First-principles data

In experiments on MnNbO4 (rutile, P42/mnm), the density is 5.02 g/cm³ (293 K, pycnometry). With r2SCAN, we obtain for MnNbO₄ in P1̄ a calculated density of 5.33 g/cm^3, an energy relative to competing phases of 8 meV atom⁻¹ and an atomization energy per atom of 6.07 eV/atom.
With r2SCAN, we obtain for NiAl₂₄B₇N₃₂ in P1 a calculated density of 3.28 g/cm^3, an energy relative to competing phases of 218 meV atom⁻¹ and an atomization energy per atom of 5.80 eV/atom.
Calculations on TiAl3-type NbGa₃ with r2SCAN yield a calculated density of 8.00 g/cm^3, an energy relative to competing phases of -21 meV atom⁻¹, an atomization energy per atom of 4.09 eV/atom and a total DOS at the Fermi energy of 0.15 per eV per atom.
Calculations on Gd₃MgO in Pm3̄m with r2SCAN yield a calculated density of 7.27 g/cm^3, an energy relative to competing phases of 36 meV atom⁻¹, an atomization energy per atom of 4.57 eV/atom and a total DOS at the Fermi energy of 0.73 per eV per atom.
Calculations on AgAsSe in Pnma with r²SCAN+rVV10 yield a calculated density of 5.78 g/cm^3, an energy relative to competing phases of 48 meV atom⁻¹ and an atomization energy per atom of 3.04 eV/atom.
Calculations on NdPt3 in Pm-3m with r2SCAN yield a calculated density of 16.65 g/cm^3, an energy relative to competing phases of 77 meV atom⁻¹ and a total DOS at the Fermi energy of 0.66 per eV per atom.
Calculations on CaNi₄Zn in P6̄m2 with r2SCAN yield a calculated density of 6.79 g/cm^3, an energy relative to competing phases of -1 meV atom⁻¹, an atomization energy per atom of 3.86 eV/atom and a total DOS at the Fermi energy of 0.96 per eV per atom.
Calculations on ScZr4N5 in C2/m with r2SCAN yield a calculated density of 6.69 g/cm^3, an energy relative to competing phases of 9 meV atom⁻¹, an atomization energy per atom of 7.08 eV/atom and a total DOS at the Fermi energy of 0.29 per eV per atom.
With r2SCAN, we obtain for ErMoO₄Cl in C2/m a calculated density of 5.12 g/cm^3 and an energy relative to competing phases of -27 meV atom⁻¹.
Calculations on ordered Mg₀.₁₂₅Zn₀.₈₇₅O₂ in R3̄ with r²SCANh yield a calculated density of 5.36 g/cm^3 and an energy relative to competing phases of 213 meV atom⁻¹.
Calculations on PbTi₂O₆ in C2/m with r²SCAN+U yield a calculated density of 6.09 g/cm^3 and an energy relative to competing phases of 19 meV atom⁻¹.
With r²SCANh, we obtain for Cu18Sc17AlO36 in P-3m1 a calculated density of 4.63 g/cm^3 and an energy relative to competing phases of 9 meV atom⁻¹.
Calculations on Zn₂Sn₂As₃N in C2 with r2SCAN yield a calculated density of 5.81 g/cm^3, an energy relative to competing phases of 92 meV atom⁻¹, an atomization energy per atom of 2.98 eV/atom and a total DOS at the Fermi energy of 0.00 per eV per atom.
Calculations on InAlO3 in R-3 with r2SCAN yield a calculated density of 6.00 g/cm^3, an energy relative to competing phases of 60 meV atom⁻¹ and an atomization energy per atom of 5.42 eV/atom.
With r2SCAN, we obtain for NaLa₂TaO₆ in P2₁/c a calculated density of 6.91 g/cm^3, an energy relative to competing phases of -5 meV atom⁻¹ and an atomization energy per atom of 6.75 eV/atom.
Calculations on KPrMo2O8 in C2/c with HSEsol yield a calculated density of 4.98 g/cm^3 and an energy relative to competing phases of -23 meV atom⁻¹.